Simulation summary

bowieite (rhodium(III) sulfide) was studied in HSE06 hybrid DFT, where its calculated maximum bandgap in the neighbourhood of the Fermi energy equals 1.176 eV and its calculated energy gap between occupied and unoccupied states equals 1.176 eV. When it is measured, the band gap is 0.8 eV (orthorhombic, thermal gap).